Simulation summary

Within r²SCAN, the Y4Ni2Zn3 (100) surface in P2/m (non-spin-polarized) is found to have a surface energy σ of 1.14 J/m². Within r²SCAN, the AgZn2AlS4 (110) surface in I-42m is found to have a surface energy σ of 0.55 J/m².